r2SCAN predicts that an O vacancy with 2 N in place of 2 O beside it near the interface of amorphous HfO2 on amorphous In2O3 (0.6 Å deep in a-In2O3, measured from interface 1) (remark: one site in one model; one charge is only metastable; the glass itself may hold the carrier; a nearby site is lower; a lower state of another sort isn't counted; includes a wider rearrangement of the stack; an unsure charge correction; the same calculation in HSE06 missed its lab check) has a transition level above valence band of amorphous In2O3 (+5/+4) of 1.88 eV.